DFT results

Formula & Symmetry & Case & Functional & Remark & Result \\
\hline
Ca$_2$PdO$_3$ & Immm & - & G0W0 with spin-orbit coupling & - & calculated bandgap 2.01 eV \\
Cs$_2$BiSb$_2$ & Fmmm & - & r²SCAN+rVV10 & - & formation energy -0.47 eV atom⁻¹ \\
Cu$_{11}$Al$_9$ & P2/m & - & r²SCAN & - & modulus of rigidity (G) 77 GPa; Young's modulus 193 GPa \\
Pd$_6$Au$_2$Al & P4$_2$/mnm & (301) facet & RPBE & on (301), next to Al, Au and Pd & RPBE dissociative adsorption energy of O$_2$ (adjacent fragments) -2.15 eV \\
CaMg$_3$Si$_4$O$_{12}$ & C2 & - & r²SCAN & - & formation energy -3.12 eV atom⁻¹ \\
TaRu$_5$ & P$\bar{6}$2m & - & LDA & - & mean atomic volume 13.7 Å3/atom \\
Nb$_{10}$C$_7$ & C2/m & dilute-limit As incorporation & r²SCAN & - & ΔH$_{sol}$(As on C site) 1.66 eV; ΔH$_{sol}$(As on C site) at saturation 3.01 eV; relaxation volume of As on the C site 12.0 Å³ \\
Ag$_{24}$PtP$_7$Te$_{32}$ & P1 & - & r²SCAN+rVV10 & - & density 6.41 g/cm³; energy above the convex hull of competing phases 118 meV/atom; cohesive energy (E$_{coh}$) 2.89 eV atom⁻¹; density of states at the Fermi level 0.21 per eV per atom \\